tetragonal PbTe3 (space group P4/mmm) / HSE06+D3 / total magnetic moment per atom 0.00 Bohr magnetons per atom
trigonal Ti2SnO6 (space group P-31m) / DD-RSH-CAM with spin-orbit coupling / calculated energy by which the lowest direct gap exceeds the band gap with the DD-RSH-CAM functional 0.47 eV
monoclinic AcSiSe3 (space group P21/c) / r²SCAN+rVV10 / cell volume per atom 27.6 A^3/atom
trigonal Zn17VW18N36 (space group P-3m1) / r2SCAN / total magnetic moment per atom 0.00 Bohr magnetons per atom
Ni3Bi2Sb (space group Cmcm) / r2SCAN / total magnetic moment per atom 0.00 Bohr magnetons per atom
triclinic Mg32MoPt16Sn15 (space group P1) / r2SCAN / incompressibility 88 GPa
tetragonal Ti2CoRh (110) surface (space group P4/mmm), slab: large / r2SCAN / meta-GGA (r2SCAN) adsorption energy for *Cl -2.46 eV / r2SCAN-calculated adsorption energy E_ads for OH -2.15 eV / r2SCAN adsorption energy of Cl relative to that of OH -0.302 eV
BaBi2O6 (space group P-31m) / a fit to the RPA's screening (on r²SCAN's bands) / screening parameter μ 1.29 Å⁻¹
cubic FeNi12Ge3 (space group Im-3m) / r2SCAN / shear modulus G 94 GPa / Young's modulus 246 GPa
Ge6Sb3Te12F (space group Cm), no spin / r²SCAN+rVV10 / ΔH_f -0.12 eV per atom
rock-salt BaTe (space group Fm-3m) / HSE06 with spin-orbit coupling where it matters, at 300 K / hole density-of-states effective mass (HSE06) 0.86 m0
Cs2Cu3NiF10 (space group C2/m) / r²SCAN+U / maximum local magnetic moment 1.73 μB / magnetisation μ_0M 0.05 T / energy of the lowest non-ferromagnetic order relative to the ferromagnetic state -20 meV per magnetic atom
TmCu2Ge2 (space group I4/mmm) / r2SCAN / D_calc 8.99 g/cm3 / energy above the lowest-energy combination of other phases -14 meV per atom / DOS(E_F) 0.19 per eV per atom
cubic TlI / r²SCAN+rVV10 / total magnetic moment per atom 0.00 Bohr magnetons per atom
LaTaN3 (space group Cm) / HSE06 / calculated smallest direct band-gap energy E_g,dir 1.45 eV / calculated E_g (with SOC) 1.27 eV
Mg9Sn5 (space group P63/m) / r2SCAN / incompressibility 49 GPa
orthorhombic YTa3C4 (space group Cmmm) / r2SCAN / total magnetic moment per atom 0.00 Bohr magnetons per atom
rhombohedral LiSbTe2 (0001) surface (space group R-3m) / r²SCAN+rVV10 (remark: may be polar) / γ_surf 0.62 J m-2
tetragonal CaIrAl4Si2 (101) surface (space group P4/mmm) / r2SCAN / γ_surf 1.19 J m-2
hexagonal RbNi2In9 (10-10) surface (space group P6/mmm) / r2SCAN (remark: on (10−10), next to Ni) / dissociative chemisorption energy of H2 with fragments on neighbouring sites at the r²SCAN level 0.09 eV
cubic Pb (311) surface (space group Fm-3m) / r²SCAN+rVV10 / γ_surf 0.50 J m-2 [expt.: Pb (fcc, Fm-3m): mean surface energy = 0.56 J/m²]
monoclinic Cu2HgSiTe2Se2 (space group C2) / HSE06 / calculated smallest direct band-gap energy E_g,dir 0.80 eV / calculated E_g (with SOC) 0.69 eV
monoclinic SrGa4O7 (001) surface (space group C2/c) / learned potential, on a structure that it relaxed and DFT didn't / F adsorption energy from a machine-learned potential (geometry optimized with that potential, not DFT) 0.27 eV
Hg2UO4 (space group P-1), no spin / r²SCAN+rVV10 / calculated smallest direct band-gap energy E_g,dir 1.47 eV
orthorhombic Pr2Ni7P4 (space group Pmn21) / r2SCAN / D_calc 7.39 g/cm3 / energy above the lowest-energy combination of other phases 1 meV per atom / DOS(E_F) 0.53 per eV per atom
monoclinic Sr3Ga2 (space group C2/m) / r²SCAN+rVV10 / D_calc 3.85 g/cm3 / energy above the lowest-energy combination of other phases 44 meV per atom / E_coh per atom 2.75 eV per atom / DOS(E_F) 0.73 per eV per atom
GaSb-I (331) surface / r²SCAN+rVV10 (remark: may be polar) / γ_surf 0.85 J m-2
Ba2PbB6O12 (space group R-3c), (0001) surface / HSE06, as a correction to r²SCAN+rVV10 / HSE06-calculated ionization energy (IE) 5.51 eV / E_vac − E_C (HSE06) 0.08 eV
cubic BaSnO3 (space group Pm-3m) / an optimally tuned hybrid (PBE-based) / short-range HFX fraction α_SR (tuned) 24.8 % / spread of the Wannier function used for tuning 1.01 Å²
orthorhombic ZrFeAl (space group Imma), transition: Curie / r2SCAN / energy of the disordered local moment (DLM) state above the ordered state 175 meV per spin / proportion of spin magnitude preserved under magnetic disorder 101 % / P(spin-disordered) − P(spin-ordered) 0.0 GPa
cubic Ti3Nb3N (space group Fd-3m) / r2SCAN / ΔH_f -0.35 eV per atom
cubic Ca6Ga7O16 (100) surface (space group I-43d) / r2SCAN / r2SCAN energy change on adsorption of CH4 without dissociation -0.27 eV